First-principles data

[HSE06 hybrid DFT] trigonal Y2Mg4Ca3 (No. 164) (remark: doubtful: it includes the strain energy of another functional's geometry): E_form = -0.03 eV/atom
[GGA-PBEsol] hexagonal Pt8CaSrB2 (No. 191): E_form = -0.66 eV/atom
[WC] half-Heusler MgLiN: E_form = -0.85 eV/atom
[r2SCAN meta-GGA] orthorhombic Sr6SiGeO2 (No. 31): E_form = -1.56 eV/atom
[r2SCAN+SOC] trigonal AlCuW (No. 151): E_form = 0.23 eV/atom
[GGA-PBEsol] trigonal Cd2KCsSb2 (No. 164): E_form = -0.37 eV/atom
[HSE06 hybrid DFT] orthorhombic Hg2CdSe3 (No. 36): E_form = -0.45 eV/atom
[DFT-LDA] trigonal Sn2NiPd (No. 164) (remark: doubtful: it includes the strain energy of another functional's geometry): E_form = -0.43 eV/atom
[BEEF-vdW] orthorhombic Sn4RhLa2 (No. 38) (remark: doubtful: it includes the strain energy of another functional's geometry): E_form = -0.68 eV/atom
[PET-OMat-S+D3(BJ) (machine-learned potential)] monoclinic Ti2Mg4SiGeN8 (No. 6): E_form = -1.17 eV/atom
[GGA-PBEsol] orthorhombic As2Se3 (No. 62): E_form = -0.11 eV/atom; vs measured: As2Se3 (phase not stated): formation enthalpy = -24.5 kcal/mol (298 K)
[rev-vdW-DF2] tetragonal CuCo2Ru (No. 119) (remark: doubtful: it includes the strain energy of another functional's geometry): E_form = 0.27 eV/atom
[r2SCAN+D3(BJ)] rhombohedral Hf4TeSe3H4I4 (No. 160): E_form = -1.11 eV/atom
[SevenNet-l3i5 (machine-learned potential)] orthorhombic ZrPbSe3 (No. 62): E_form = -1.01 eV/atom
[HSE06 hybrid DFT] Zr7ScPb8 (Cm) (remark: doubtful: it includes the strain energy of another functional's geometry): E_form = -0.22 eV/atom
[r2SCAN meta-GGA] Mo3MnGa2C2 (P3m1): E_form = -0.17 eV/atom
[PET-OMAD-S+D3(BJ) (machine-learned potential)] 1T-HfS2, 2D slab, 1-layer: E_form = -1.57 eV/atom
[PBEsol+D3(BJ)] rhombohedral CuKCl2 (No. 166) (remark: doubtful: it includes the strain energy of another functional's geometry): E_form = -1.15 eV/atom
[r2SCAN-L] orthorhombic Sn4Pb2TeSSe4 (No. 65) (remark: doubtful: it includes the strain energy of another functional's geometry): E_form = -0.44 eV/atom
[GGA-PBEsol] MgPb4Se5 (C2/m): E_form = -0.66 eV/atom
[GGA-PBEsol] rhombohedral Ga4BAs4Sb (No. 160): E_form = -0.05 eV/atom
[MACE-MPA-0 (machine-learned potential)] monoclinic TaSn2TiS8 (No. 10) (remark: doubtful: it includes the strain energy of another functional's geometry): E_form = -0.73 eV/atom
[r2SCAN+SOC] cubic Au5Y (No. 216): E_form = -0.49 eV/atom
[HSE06 hybrid DFT] monoclinic ZrTeSe (No. 8): E_form = -1.16 eV/atom